LiLaAg15Ga8Al7Se32 (P2), compare: mixture; PBEsol against the same mixture relaxed again; energy in PBEsol above the mixture of its competing phases: 26 meV per atom
SrLa7Zr6N14 (R-3), compare: mixture; PBEsol against the same mixture relaxed again; energy in PBEsol above the mixture of its competing phases: 30 meV per atom
hexagonal tantalum diboride, compare: mixture; PBEsol against the same mixture relaxed again; energy in PBEsol above the mixture of its competing phases: 33 meV per atom
MgZrAs2 (P63mc), compare: mixture; PBEsol against the same mixture relaxed again; energy in PBEsol above the mixture of its competing phases: 41 meV per atom
Y3ThGe3 (R3c), compare: mixture; PBEsol against the same mixture relaxed again; energy in PBEsol above the mixture of its competing phases: 38 meV per atom
barium ferrate (Pnma), compare: mixture; PBEsol against the same mixture relaxed again; energy in PBEsol above the mixture of its competing phases: -73 meV per atom
cubic Laves phase ThIr2, compare: mixture; PBEsol against the same mixture relaxed again; energy in PBEsol above the mixture of its competing phases: -36 meV per atom
ordered Ge0.5Si0.5O2 (C2/c), compare: mixture; PBEsol against the same mixture relaxed again; energy in PBEsol above the mixture of its competing phases: 76 meV per atom